Calculated properties

## intermetallic Ti2Co8CuNi (space group P-4m2, #115)
EAM (force field) results
excess enthalpy over a mechanical mixture of F-43m TiCo4Cu and F-43m TiCo4Ni: -0.048 meV/atom

## intermetallic HfVMn4 (space group F-43m, #216), Ta_Hf center, 1 in every 4 substituted
GGA-PBEsol results
cell length a: 6.673 Å
average of the 16 shortest interatomic distances from the doping site: 2.776 Å
relative change in mean atomic volume: -1.114 %

## Mg3PtPd (space group Cmcm), (110) surface, 8.8 Å film
r2SCAN+SOC results
density of states within about 0.2 eV of the Fermi energy: 0.314 states/eV per atom

## K2NaIrH6 (potassium sodium iridium hydride) (space group Fm-3m, #225)
LDA results
remark: doubtful: it includes the strain energy of another functional's geometry
formation enthalpy: -0.50 eV per atom

## intermetallic Fe2Ni3Cu (space group P4/mmm, #123), (101)-oriented surface, thickness t = 12.1 Å
EAM (force field) results
surface energy σ: 1.80 J/m2

## KNaPdS2 (potassium sodium palladium sulfide) (space group Cmc21, #36), neutral K_i center, 50-atom host supercell, chemical potentials taken from the elemental phases
GGA-PBEsol results
E_f: 0.71 eV

## BaNiO2 (barium nickel oxide) (space group Cmcm, #63), (100)-oriented surface, thickness t = 14.1 Å
GGA-PBEsol results
workfunction: 3.26 eV

## intermetallic Pt2Au3 (space group R-3m, #166), (10-11)-oriented surface, thickness t = 7.3 Å
r²SCAN results
avg. NN distance r_NN: 2.724 Å
slab thickness between the outermost nuclei: 6.561 Å
shortest interatomic contact: 2.697 Å

## AuZn5 (space group P-62m), Al substituting for Zn (next to 3 Au and 9 Zn), 3.33% Al
HSE06 results
density of states within about 0.4 eV of the Fermi energy: 0.204 states/eV per atom

## LaCu2GaGe (lanthanum copper gallium germanide) (space group P4/nmm, #129), Al_Ga center, dopant: Al, 25%
LDA results
density of states within about 0.4 eV of the Fermi energy: 0.428 states/eV per atom

## intermetallic IrCu2Al9 (space group P4/mmm, #123), neutral Al_Cu center, supercell size: 48 atoms
r2SCAN+SOC results
density of states within about 0.4 eV of the Fermi energy: 0.334 states/eV per atom

## intermetallic Mn2AgAl3 (space group P4/mmm, #123), (110)-oriented surface, thickness t = 7.8 Å
GGA-PBEsol results
spin polarization near the Fermi level: -12.66 %
largest single-site spin moment (m_max): 2.893 Bohr magnetons

## CaMg3O4 (calcium magnesium oxide) (space group Pmmm, #47), neutral v_O center (site 2 of 3), 32-atom host supercell, chemical potentials taken from the elemental phases
HSE06 results
E_f: 6.73 eV

## CuInS2 (copper indium sulfide), thin (010)-oriented layer, with a thickness of about 8 Å, orientation given in the ordered crystal's own axes
WC results
electron affinity: 4.37 eV

## Pb2GeTeSe2 (space group C2/m, #12)
GGA-PBEsol results
cell length a: 7.349 Å
lattice parameter b: 12.86 Å
unit-cell edge length c: 4.251 Å
ρ: 7.809 g/cm^3
avg. NN distance r_NN: 2.934 Å
mean nearest-neighbour (NN) distance of tellurium for a coordination number of 6: 3.101 Å

## MgYAlGe2 (magnesium yttrium aluminum germanide) (space group P3m1, #156)
GGA-PBEsol results
density of states within about 0.2 eV of the Fermi energy: 0.175 states/eV per atom